crystal	symmetry	functional	energy of formation [eV/atom]
MgZrAu4	No. 12	DFT-r2SCAN	-0.59
ScHfWO6	No. 102	r2SCAN+U	-3.21
Sc6Ir2In	No. 71	DFT-r2SCAN	-0.69
RbLiUSe3	No. 63	r2SCAN+rVV10	-1.57
Ag3MgCl8	No. 12	r2SCAN+rVV10	-0.97
Fe3Ni4Al	No. 139	DFT-r2SCAN	-0.21
Fe6CoIr	No. 123	DFT-r2SCAN	-0.14
Ti6ON	No. 163	DFT-r2SCAN	-1.30